DFT results

MgGeTi2O6 (R3); LDA; m$_e$*: 2.27 m0
MgCdZnTe$_3$ (No. 44); r2SCAN; m$_e$*: 0.14 m0
NaAg3C2O6 (P-3m1); r2SCAN; m$_e$*: 0.50 m0
Mg2SnSiN4 (Pc); rVV10; m$_e$*: 0.26 m0
CsKSe (No. 216); PBEsol; m$_e$*: 0.33 m0
Al$_3$GaAs$_4$ (No. 215); PBEsol; m$_e$*: 0.14 m0
Te$_2$S (No. 5); PBE+D3(BJ) (remark: doubtful); m$_e$*: 0.20 m0
Sc$_3$InAlGaN$_6$ (No. 8); BLYP; m$_e$*: 0.48 m0
4H-SnS2 (P63mc), sheet, 2 layers; PBE+D3(BJ); m$_e$*: 0.38 m0
InGaTe5 (I-4); r2SCAN (remark: doubtful); m$_e$*: 0.23 m0
Na$_3$AgO (No. 221); r2SCAN; m$_e$*: 0.23 m0
ScSbSe$_2$Te (No. 160); rev-vdW-DF2; m$_e$*: 0.75 m0
GeSnSiN4 (I212121); GLLB-SC; m$_e$*: 0.26 m0
WMoTe$_4$ (No. 12); rev-vdW-DF2 (remark: doubtful); m$_e$*: 0.48 m0
HgZn$_2$Te$_3$ (No. 156); LDA (remark: doubtful: the gap is so narrow that the bands may be inverted); m$_e$*: 0.03 m0
Ga$_2$TeSe (No. 186), free-standing 2D crystal, 4L; PBE+D3(BJ) (remark: doubtful); m$_e$*: 0.15 m0
SnGeSi4 (C2221); AM05; m$_e$*: 0.27 m0
CdHg$_2$ZnS$_4$ (No. 8); PBE; m$_e$*: 0.05 m0
Zn$_5$S$_3$SeTe (No. 44); PBE; m$_e$*: 0.12 m0
Sb2OS2 (C2/m), sheet, 1 layer; optB88-vdW; m$_e$*: 0.56 m0
Ga$_2$AlBN$_2$P$_2$ (No. 6); r2SCAN (remark: doubtful); m$_e$*: 0.36 m0
BiSbSeTe$_2$ (No. 8); LAK; m$_e$*: 0.15 m0
Li4TaNb3O12 (R3); PBEsol (remark: doubtful); m$_e$*: 1.26 m0
Lu$_4$S$_5$O (No. 5); PBEsol; m$_e$*: 0.72 m0
NaLiTa$_2$O$_6$ (No. 146); PBEsol (remark: doubtful); m$_e$*: 0.84 m0
In$_4$Ga$_2$TeSe$_5$ (No. 8); r2SCAN+rVV10; m$_e$*: 0.12 m0
NaBa$_2$O$_6$Cl (No. 225); PBEsol; m$_e$*: 0.51 m0
Rb$_2$CdI$_2$Cl$_2$ (No. 139); MS2; m$_e$*: 0.48 m0
CdHg$_2$Zn$_5$S$_8$ (No. 6); PBE+D3(BJ); m$_e$*: 0.14 m0
In$_3$AlGaP$_3$As$_2$ (No. 8); PBEsol; m$_e$*: 0.06 m0
Ba$_4$Cl$_5$F$_3$ (No. 6); r2SCAN+rVV10; m$_e$*: 0.84 m0
TiSnSiO$_6$ (No. 1); r2SCAN; m$_e$*: 1.21 m0